Crystal & Symmetry & Case & Functional & Remark & Result \\
\hline
Y₃O₂Cl & P6₃/mmc & - & r²SCAN & - & average volume per atom 16.8 Å3/atom \\
BiNOF₆ & P1̄ & - & HSE06 & - & calculated VBM–CBM gap 4.85 eV \\
chalcopyrite-type CuPN₂ & - & carriers: holes & a model fitted to full electron-phonon transport (PBEsol, on bands fitted to HSE06's, with spin-orbit coupling) & not converged & peak directionally averaged thermoelectric power factor for holes, predicted by a model fit to full matrix elements 20 μW/(cm K²) \\
SrBiScHfO₆ & Pc & - & r²SCAN & - & magnetic moment 0.00 μB/atom \\
LuS₂ & Immm & - & r²SCAN & - & magnetic moment 0.00 μB/atom \\
Rh₂Ir & P6₃/mmc & - & r²SCAN & - & density ρ 15.85 g cm⁻³; E_hull (compound itself excluded from the hull) 35 meV per atom; atomization energy per atom 5.99 eV/atom; total DOS at the Fermi energy 1.10 per eV per atom \\
ThNiSn & Pnma & - & r²SCAN & without scattering by electrons; metallic, and in good metals electrons carry most of the heat; the lattice part leaves out scattering by electrons, so may be too high & lattice thermal conductivity κ_a at room temperature from r2SCAN BTE calculations 1.20 W/(m K); lattice thermal conductivity along the b axis at room temperature (BTE, r2SCAN) 1.79 W/(m K); c-axis lattice thermal conductivity at room temperature from the Boltzmann transport equation with r2SCAN 1.37 W/(m K); κ_L (avg., isotopically pure, 300 K, r2SCAN-BTE) 1.46 W/(m K); LTC in the direction of easiest heat flow at room temperature from the phonon Boltzmann equation at the r2SCAN level 1.79 W/(m K) \\
PbPtSe₃ & Pnma & - & r2SCAN+rVV10 & - & incompressibility 44 GPa \\
Sr₂Pt & I4/mcm & - & r²SCAN & - & magnetic moment 0.00 μB/atom \\
Y₂SnS₄ & R3̄m & - & r²SCAN & - & E_f -1.74 eV/atom \\
MgSi₂As₂Br₂ & R3̄m & - & r2SCAN+rVV10 & - & average volume per atom 24.4 Å3/atom \\
delafossite CuCoO₂ & R3̄m & - & r2SCANh & - & magnetic moment 0.00 μB/atom \\